At the HSE06 on r2SCAN geometries level, an In atom (bonded to 5 O at 2.10 to 2.23 Å) in amorphous In-Ga-Zn oxide (In:Ga:Zn = 10:1:1) (defect-free, quenched sample 4) (remark: such values missed their lab check, which had only other elements; a learned potential made the glass) shows a quadrupole coupling C_Q of ¹¹⁵In of -160 MHz. At the r2SCAN+rVV10//rev-vdW-DF2 level, the transfer of CH3 from adsorbed Si(CH3)2(OC(CF3)(CHC(CF3)(O))) to the Ru(0001) surface to leave adsorbed Si(CH3)(OC(CF3)(CHC(CF3)(O))) (remark: the same calculation in rev-vdW-DF2 missed its lab check) shows an activation barrier from the adsorbed reactant of 0.24 eV. At the r2SCAN+rVV10//rev-vdW-DF2 level, adsorbed CHCC on the Si termination of C49-TiSi2(021) (indexed with a < c < b) (remark: the same calculation in rev-vdW-DF2 missed its lab check) shows a formation energy (against CH4(g) and H2(g)) of 4.35 eV. According to r2SCAN+rVV10, an isolated V atom on suspended single-layer h-BN containing a hexavacancy whose 6 edge atoms are each passivated by one H (at the relaxed adatom position) (remark: this method missed its lab check) has a distance from the sheet's mid-plane of 0.79 Å. According to ωB97X-D3(BJ), gaseous norbornadiene (name: bicyclo[2.2.1]hepta-2,5-diene) has a shortest C-C bond length of 1.336 Å, a longest C-C bond length of 1.553 Å, a shortest C-H bond length of 1.092 Å and a longest C-H bond length of 1.101 Å. According to CCSD(T)//ωB97X-D3(BJ), dissociative ionization of gaseous SiFBr2 into SiFBr + Br⁺ + 2 e⁻ by electron impact (remark: not checked against measurements) has a thermochemical threshold energy at 0 K of 13.68 eV. At the CCSD(T)//ωB97X-D3(BJ) level, the gas-phase dissociative electron attachment e⁻ + GaCl(OiPr) → Ga(OiPr) + Cl⁻ (remark: not checked against measurements) shows a thermochemical threshold energy at 0 K of -1.43 eV. According to LAK on r2SCAN geometries, an O atom (bonded to 1 In, 1 Ga and 1 Zn; 2.73 Å from the defect) at an O vacancy (charge +2; the missing O was bonded to 2 In and 1 Zn; nearest metals In at 2.0 Å, In at 2.1 Å, Zn at 2.8 Å, Zn at 3.5 Å and Ga at 3.6 Å) in glassy InGaZnO4 (remark: such values missed their lab check; a learned potential made the glass; includes a lasting rearrangement of the glass; the sign means little, as η is near 1) has a quadrupole coupling C_Q of ¹⁷O of -3.10 MHz. According to harmonic transition-state theory on optB88-vdW//rev-vdW-DF2, the bond-breaking step that turns adsorbed CHNH into adsorbed HCN plus hydrogen adatom on Al/Rh-terminated RhAl(110) (remark: the same calculation in rev-vdW-DF2 missed its lab check on barriers; further bonds break past the saddle) has a log10 of the forward rate constant in s⁻¹ (200 °C) of 0.4, a log10 of the forward rate constant in s⁻¹ (300 °C) of 2.8, a log10 of the forward rate constant in s⁻¹ (400 °C) of 4.6 and a log10 of the backward rate constant in s⁻¹ (300 °C, per site at unit coverages) of 2.5. At the DD-r2SCAN level, interstitial Si in β-Si3N4 [P63/m] (net spin 0 μB at charge 0 and 1 μB at charge -1) (remark: the spin is unsure; a lower electronic state was found; one vibration describes it poorly; from an extrapolated curve; such barriers missed their lab check, and real ones can be far lower) shows a classical capture barrier from the configuration-coordinate curves (electron capture at charge 0) of 0.18 eV. At the r2SCAN on HSE06 geometries level, oxygen-site fluorine in quartz-type GeO2 (charge 0, spin 1/2, about C1 symmetry, nucleus: O with 2 Ge at 1.73 to 1.74 Å, 4.14 Å from the atom with the most spin) (remark: this charge is never the stable one; in a test radical the isotropic part was over 25% off the all-electron value) shows an isotropic ¹⁷O hyperfine coupling a of -5.60 MHz and an axial ¹⁷O hyperfine coupling b (A∥ = a + 2b) of -1.32 MHz. At the GGA-PBEsol level, ZrO2 (polar orthorhombic, No. 29) doped with Zn and W on 3.12% and 3.12% of the cation sites respectively (stress-free, one Zr30ZnWO64 SQS, monodomain, 1 = long axis, 3 = polarization direction with fluorite as the nonpolar reference) (remark: not checked against measurements) shows an elastic constant C44 of 77 GPa, an elastic constant C55 of 78 GPa and an elastic constant C66 of 106 GPa.